Q: What does ωB97M-V/C-PCM//B3LYP-D4 give for the aqueous cleavage of the Zr-O bond of ZrF3-OZr(OH)3 (a cluster model of ZrO2) by HF with H3O⁺ (3 further explicit waters, etchant at 1 mol/L, its parts already together, a path on which the metal first binds the new group) (remark: this method missed its lab check; the metal has fewer neighbors than in many solids, so may react far more easily than its film; the metal may hold too few waters; ωB97M-V's barriers on metals are below measured ones; forms with a further bridge, which can be much lower, were left out)?
A: The Gibbs free energy barrier at 25 °C (largest rise from the reactants or any preceding minimum) is 33.0 kJ/mol and the log10 of the pseudo-first-order Eyring rate constant per bond in s⁻¹ at 25 °C and 1 mol/L preassociated etchant is 7.0.